We ran DFT-r2SCAN on Mn4Fe3Rh2 intermetallic (space group P-3m1, trigonal) and found that its cell volume per atom is 13.4 Å^3/atom.
We ran DFT-PBE on the potassium indium zirconium sulfide KInZrS4 (space group P21/m, monoclinic) and found that its cell volume per atom is 27.5 Å^3/atom.
When the lithium iron palladium fluoride LiFePdF6 (space group P42nm, tetragonal) is calculated with DFT-r2SCAN, the cell volume per atom is 11.9 Å^3/atom.
We ran HSEsol on Cu2CaTeBr2 (space group P-3m1, trigonal) and found that its cell volume per atom is 26.7 Å^3/atom.